compound & symmetry & method & energy of a vacancy of O in a face [eV] \\
\hline
Bi4Ta2O11 & P-1 & r2SCAN & 3.22 \\